| compound | space group | system | theory | remark | equilibrium activation energy Q for diffusion via Ni vacancies in the Ni-rich limit, measured from its lowest-energy site [eV] | equilibrium activation energy for diffusion by the Al vacancy mechanism, relative to its most stable site (Ni-rich limit) [eV] | equilibrium activation energy for diffusion by the Ni vacancy mechanism, relative to its most stable site (Al-rich limit) [eV] | equilibrium activation energy Q for diffusion via Al vacancies in the Al-rich limit, measured from its lowest-energy site [eV] |
|---|---|---|---|---|---|---|---|---|
| NiAl | Pm-3m | dissolved Pd, rich limits set by the pure elements or spontaneous vacancies, ignoring other compounds | optB86b-vdW on r²SCAN geometries | the same calculation in r2SCAN missed its lab check; this route is in doubt | 3.78 | 2.66 | 2.43 | 5.57 |